First-principles data

## amorphous In-Zn mixed oxide with a molar In-to-Zn ratio of 1:1, O atom (bonded to 2 In and 2 Zn at 1.95 to 2.18 Å), defect-free, quenched sample 6
HSE06 on r2SCAN geometries results
remark: such values missed their lab check; a learned potential made the glass
oxygen-17 quadrupolar coupling C_Q: 2.42 MHz

## a-HfO2/a-In3GaZn2O8 stack, O atom (bonded to 2 Zn at 1.97 to 2.04 Å, 1 Hf at 2.09 Å and 1 In at 2.17 Å; 2.1 Å from the defect's centre; 1.2 Å into the amorphous In3GaZn2O8 from the interface) at an O vacancy with added NH (charge +6; 0.7 Å into the amorphous In3GaZn2O8 from the interface) in a stack
HSE06 ΔSCF results
remark: atoms' shifts narrowly missed their lab check; one small model of the interface; includes a wider rearrangement of the stack; atoms move off their sites; the passivant doesn't stay bonded at the defect; a lower structure may be missing
E_B(O 1s, with defect) − E_B(O 1s, same atom without defect): 0.93 eV

## rutile TiO2 (P42/mnm), vacancy of Ti, net spin 2 μB at charge 0 and 1 μB at charge -1
DD-r2SCAN results
remark: one charge is never the lowest (negative U); depends on the cell's size; such values missed their lab check
vertical emission energy for radiative electron capture at charge state 0: 0.41 eV

## polar orthorhombic (Pca21) Hf0.25Zr0.75O2 with Si on 6.25% of the cation sites, stress-free, one quasi-random Zr23Hf7Si2O64 cell, uniform polarization reversal with the polar and spacer layers swapping roles
DFT (PBEsol) results
remark: not checked against measurements; a more distorted form of the stress-free polar phase is lower
barrier height for polarization switching: 18.6 meV per formula unit
energy of the polarization-reversed state with respect to the starting state, for a fixed dopant arrangement: -1.2 meV per formula unit
spontaneous polarisation along c, taken as half the switched charge: 41.0 μC cm⁻²

## isolated neutral Re–Ir atom pair, lowest electronic state found, classical scattering by the repulsive part of the potential, by centre-of-mass energy
scalar-relativistic LDA results
remark: not checked against measurements
σ_m at 100 eV: 5.10 Å²
σ_m at 300 eV: 3.56 Å²
σ_m at 1000 eV: 2.18 Å²
σ_m at 3000 eV: 1.29 Å²

## amorphous In-Ga-Zn oxide (In:Ga:Zn = 1:1:2), Ga atom (bonded to 4 O at 1.82 to 1.88 Å), defect-free, quenched sample 8
DFT (r2SCAN) results
remark: such values missed their lab check; a learned potential made the glass
⁷¹Ga quadrupolar coupling constant C_Q: -17.2 MHz
EFG asymmetry parameter η: 0.49

## Mg4 cluster adsorbed on the clean (-111) surface of monoclinic HfO2, unreacted with the surface
r2SCAN+rVV10 results
remark: this method missed its lab check; the flat form isn't level
flat-lying to heaped or upright conversion energy: 0.28 eV

## (101) surface of α-cristobalite SiO2 with 4.9 Q³ silanols/nm², band of the O-H stretch of weakly hydrogen-bonded OH bonded to Si (the higher in wavenumber of 2 such; 3 modes per cell) at the reacting site before the step O-H* + MoOCl4 → O-MoOCl3* + HCl, 1.6 nm² cell
r2SCAN+rVV10 results
⟨d⟩ of the stretching bonds: 0.964 Å
longitudinal interatomic force constant (Cartesian IFC) of the bond: 48.9 eV/Å²
H···O H-bond distance: 2.55 Å

## polar orthorhombic (Pca21) ZrO2 with Ti on 12.5% of the cation sites, clamped to the polar phase's (111) plane at -2% biaxial strain, in its own lowest orientation, one quasi-random Zr28Ti4O64 cell
DFT (PBEsol) results
remark: not checked against measurements
shortest cell edge in the pseudocubic setting: 4.980 Å
pseudocubic lattice parameter b_pc, with a_pc ≤ b_pc ≤ c_pc: 4.998 Å
length of the longest pseudocubic cell edge: 5.189 Å

## a 5-atom Mn cluster on Ru(0001), with a full layer of H in fcc hollows, lowest heaped or upright form
r2SCAN+rVV10 results
minimum intra-cluster Mn-Mn bond length: 2.50 Å
shortest bond length to surface H: 1.90 Å
total Bader charge of the cluster: 2.22 e
Hirshfeld-partitioned net spin moment on the supported cluster: 5.1 μB
binding energy of the cluster to the surface, relative to the free cluster in the same frozen geometry (positive if bound): 8.94 eV

## amorphous mixed oxide of indium, gallium and zinc in the atomic proportions 1:4:1, O atom (bonded to 1 In and 2 Ga; 3.85 Å from the defect) at an O vacancy (charge +2; the missing O was bonded to 2 Ga and 1 Zn; nearest metals Zn at 2.0 Å, Ga at 2.3 Å, Ga at 2.6 Å, In at 3.0 Å and Ga at 3.7 Å)
LAK on r2SCAN geometries results
remark: such values missed their lab check; a learned potential made the glass; includes a lasting rearrangement of the glass
oxygen-17 quadrupolar coupling C_Q: 2.51 MHz

## Ge(110), with one H on each top Ge atom, etch step Br2(g) → Br (held as an anion, near the surface but with no covalent bond to it) + Br (on the site's own Ge and its neighbour Ge), with the surface's Ge-Ge (the named bond) parted (the first reaction of Br2 near the Ge-Ge chain bond of (*Ge)(*GeH)2GeBr), 1.36 nm² cell
transition-state theory on RPBE//r2SCAN+rVV10 results
remark: r2SCAN+rVV10 missed its lab check on barriers; a lower path may exist; another bond may react more easily
log10 of the rate per vacant site in s⁻¹ for barrier crossing from the gas phase, 1 Torr and 25 °C: -14.5
log10 of the rate per vacant site in s⁻¹ for barrier crossing from the gas phase, 1 Torr and 250 °C: -7.4
log10 of the rate per vacant site in s⁻¹ for barrier crossing from the gas phase, 1 Torr and 600 °C: -3.5